an antiparallel bilayer of GaSe-type AlSe on SnS2 in AbC CbbC stacking (sites lettered from the bottom, anions in capitals, strained to a common lattice) was studied in optB86b-vdW (remark: not checked against measurements; sensitive to the choice of valence shells), where its energy relative to AbC AccA stacking equals 75.32 meV per unit cell and its interlayer spacing d (between the facing atomic planes) equals 3.746 Å.
Within optB86b-vdW, an antiparallel bilayer of GaSe-type AlSe on PtSe2 midway between AbC AccA and AbC BaaB stacking (sites lettered from the bottom, anions in capitals, strained to a common lattice) (remark: not checked against measurements; sensitive to the choice of valence shells) is found to have an energy relative to AbC AccA stacking of 16.88 meV per unit cell and an interlayer spacing d (between the facing atomic planes) of 3.239 Å.